Computed values

formula	space group	theory	bulk modulus K [GPa]
Co2Ge2Sr	I4/mmm	r2SCAN+rVV10	71
CaGa2Te4	I422	r²SCAN	29
ordered InSb0.875As0.125	F-43m	r²SCAN	45
In4S8Sb	Cm	GGA-PBEsol	29
GaSiTi	Cmcm	GGA-PBEsol	129
O3TcTl	Pm-3m	r²SCAN	198
GeSc4Te4	C2/m	r2SCAN+D4	50
As3Y4	I-43d	r2SCAN+D4	72